First-principles data

1. HgGa2GeAs4 (I-4): HSE06 ΔE_f -0.21 eV atom⁻¹